Simulation summary

r2SCAN gives BaGe₃ (P6₃/mmc) a 1D u_rms(Ba) at 0 K of 0.042 Å and a 1D u_rms(Ge) at 0 K of 0.049 Å. r2SCAN gives RhVO₄ (Cmcm) a 1D u_rms(Rh) at 0 K of 0.030 Å, a 1D u_rms(V) at 0 K of 0.036 Å and a 1D u_rms(O) at 0 K of 0.055 Å. r2SCAN gives Mn11Pd21 (P4/mmm) a 1D u_rms(Mn) at 0 K of 0.044 Å and a 1D u_rms(Pd) at 0 K of 0.036 Å. r2SCAN gives Mo₂FeB₂ (P4/mbm) a 1D u_rms(Mo) at 0 K of 0.029 Å, a 1D u_rms(Fe) at 0 K of 0.037 Å and a 1D u_rms(B) at 0 K of 0.055 Å. r2SCAN gives Li₄Y₃BiSe₈ (R3̄m) a 1D u_rms(Li) at 0 K of 0.122 Å, a 1D u_rms(Y) at 0 K of 0.042 Å, a 1D u_rms(Bi) at 0 K of 0.036 Å and a 1D u_rms(Se) at 0 K of 0.044 Å. r2SCAN predicts that TiGeO₄ (P2₁/c) has a 1D u_rms(Ti) at 0 K of 0.042 Å, a 1D u_rms(Ge) at 0 K of 0.034 Å and a 1D u_rms(O) at 0 K of 0.051 Å. r2SCAN predicts that pyrite-type ZnS₂ has a 1D u_rms(Zn) at 0 K of 0.051 Å and a 1D u_rms(S) at 0 K of 0.049 Å. r2SCAN predicts that Ca₃NF₃ (Pm3̄m) has a 1D u_rms(Ca) at 0 K of 0.047 Å, a 1D u_rms(N) at 0 K of 0.056 Å and a 1D u_rms(F) at 0 K of 0.067 Å. r2SCAN+U gives V2SiO4 (Fd-3m) a 1D u_rms(V) at 0 K of 0.038 Å, a 1D u_rms(Si) at 0 K of 0.038 Å and a 1D u_rms(O) at 0 K of 0.050 Å. r2SCAN predicts that Ba₂In₂O₅ (Pmm2) has a 1D u_rms(Ba) at 0 K of 0.037 Å, a 1D u_rms(In) at 0 K of 0.036 Å and a 1D u_rms(O) at 0 K of 0.064 Å. r2SCAN predicts that LaRh₂B₂C (I4/mmm) has a 1D u_rms(La) at 0 K of 0.035 Å, a 1D u_rms(Rh) at 0 K of 0.034 Å, a 1D u_rms(B) at 0 K of 0.060 Å and a 1D u_rms(C) at 0 K of 0.057 Å. r2SCAN+U predicts that BiCr3(BO3)4 (R32) has a 1D u_rms(Bi) at 0 K of 0.031 Å, a 1D u_rms(Cr) at 0 K of 0.035 Å, a 1D u_rms(B) at 0 K of 0.050 Å and a 1D u_rms(O) at 0 K of 0.055 Å. r2SCAN predicts that Ba₃ZnO₄ (R3̄c) has a 1D u_rms(Ba) at 0 K of 0.038 Å, a 1D u_rms(Zn) at 0 K of 0.045 Å and a 1D u_rms(O) at 0 K of 0.068 Å. r2SCAN predicts that SrAlTaO₅ (C2/c) has a 1D u_rms(Sr) at 0 K of 0.043 Å, a 1D u_rms(Al) at 0 K of 0.042 Å, a 1D u_rms(Ta) at 0 K of 0.027 Å and a 1D u_rms(O) at 0 K of 0.056 Å. r2SCAN+U predicts that ε-Fe₂O₃ has a 1D u_rms(Fe) at 0 K of 0.039 Å and a 1D u_rms(O) at 0 K of 0.055 Å. r2SCAN predicts that CaZn₂ (P6₃/mmc) has a 1D u_rms(Ca) at 0 K of 0.053 Å and a 1D u_rms(Zn) at 0 K of 0.050 Å. r2SCAN gives NiRhAs (P4/nmm) a 1D u_rms(Ni) at 0 K of 0.040 Å, a 1D u_rms(Rh) at 0 K of 0.037 Å and a 1D u_rms(As) at 0 K of 0.036 Å. r2SCAN+U gives CaLaBiFeO₆ (Pc) a 1D u_rms(Ca) at 0 K of 0.051 Å, a 1D u_rms(La) at 0 K of 0.035 Å, a 1D u_rms(Bi) at 0 K of 0.028 Å, a 1D u_rms(Fe) at 0 K of 0.039 Å and a 1D u_rms(O) at 0 K of 0.062 Å. r2SCAN+rVV10 gives AgAuS₂ (C2/m) a 1D u_rms(Ag) at 0 K of 0.053 Å, a 1D u_rms(Au) at 0 K of 0.035 Å and a 1D u_rms(S) at 0 K of 0.052 Å. r2SCAN predicts that BaAl4As2O12 (I4/m) has a 1D u_rms(Ba) at 0 K of 0.037 Å, a 1D u_rms(Al) at 0 K of 0.041 Å, a 1D u_rms(As) at 0 K of 0.030 Å and a 1D u_rms(O) at 0 K of 0.049 Å. r2SCAN+rVV10 gives cubic Na₃Bi a 1D u_rms(Na) at 0 K of 0.085 Å and a 1D u_rms(Bi) at 0 K of 0.042 Å. r2SCAN gives Ca₂Pd₃Ge (R3̄m) a 1D u_rms(Ca) at 0 K of 0.054 Å, a 1D u_rms(Pd) at 0 K of 0.040 Å and a 1D u_rms(Ge) at 0 K of 0.043 Å. r2SCAN+U gives ramsdellite MnO2 (Pnma) a 1D u_rms(Mn) at 0 K of 0.034 Å and a 1D u_rms(O) at 0 K of 0.050 Å. r2SCAN+rVV10 gives MgHg2CdS4 (I-42m) a 1D u_rms(Mg) at 0 K of 0.061 Å, a 1D u_rms(Hg) at 0 K of 0.048 Å, a 1D u_rms(Cd) at 0 K of 0.048 Å and a 1D u_rms(S) at 0 K of 0.054 Å.